Calculated properties

When a neutral Ca-site vacancy (V$_{\mathrm{Ca}}$) (5-fold site) in BaCa$_{3}$Pd in I4mm (periodic cell with 25 atoms) is calculated with PBEsol, the calculated occupied-unoccupied gap is 0.000 eV. We ran PBEsol on a neutral Si-site vacancy (V$_{\mathrm{Si}}$) (site 5 of 13) in Sn$_{3}$Si$_{13}$ in Cm (periodic cell with 32 atoms) (remark: doubtful: it relaxed to a cell whose proportions differ from the given one's by over 8%) and found that its calculated occupied-unoccupied gap is 0.000 eV. We ran LDA on Ge$_{7}$Si in P2$_{1}$/m and found that its calculated occupied-unoccupied gap is 0.000 eV. We ran r2SCAN+SOC on CsIn$_{3}$ in F222 and found that its calculated occupied-unoccupied gap is 0.139 eV. When In2Ta2CO7 in P1 (far pair) is calculated with HSE06, the calculated occupied-unoccupied gap is 1.715 eV. We ran GAM on Ge replacing In (Ge$_{\mathrm{In}}$) (next to 1 As and 3 P) in In$_{2}$Ga$_{4}$PAs$_{5}$ in P3m1 (1 of 8 replaced) and found that its calculated occupied-unoccupied gap is 0.000 eV. We ran rev-vdW-DF2 on La replacing Ti (La$_{\mathrm{Ti}}$) in 1T-TiS$_{2}$ (1 of 9 replaced) and found that its calculated occupied-unoccupied gap is 0.000 eV. When In4PAsSb2 in P-4m2 is calculated with LDA, the calculated occupied-unoccupied gap is 0.000 eV. We ran r2SCAN on Pb replacing Ga (Pb$_{\mathrm{Ga}}$) (site 4 of 8) in Ga$_{2}$AsSb in Cm (1 of 24 replaced) and found that its calculated occupied-unoccupied gap is 0.000 eV. When H$_{8}$CdCuO$_{4}$Cl$_{4}$ in P-1 is calculated with r2SCAN0, the calculated occupied-unoccupied gap is 4.703 eV and the largest local spin magnetic moment μ$_{spin}$ is 0.754 μB. When S substituting for As (next to 1 Al and 3 Ga) in GaAl5As3Sb3 in P3m1 (1 in 12) is calculated with HSE06, the calculated occupied-unoccupied gap is 0.000 eV. We ran HSE06 on CaPd$_{3}$S$_{4}$ in Pm-3n and found that its calculated occupied-unoccupied gap is 0.048 eV.